[LDA] Na₂GeCl₄ (Cmmm, orthorhombic): bulk modulus = 21 GPa
[HISS] HgBe3S2Se2 (Pmm2), -1.6% biaxial strain in the (001) plane: calculated band gap = 2.64 eV
[HSE12s] Rh₄TiTa₃ (I4/mmm, tetragonal): lowest optical phonon at the zone centre (negative if imaginary) = 71.82 cm⁻¹
[r²SCAN] Al₂ZnSc₃ (P4/mmm, tetragonal), under biaxial strain of +1.5% in the (110) plane: lattice constant a = 3.328 Å, lattice constant c = 10.53 Å, density = 3.620 g/cm³, mean distance to the nearest neighbour = 2.902 Å, shortest distance from Zn to its first shell of neighbours = 2.865 Å, longest distance from Zn to its first shell of neighbours = 2.905 Å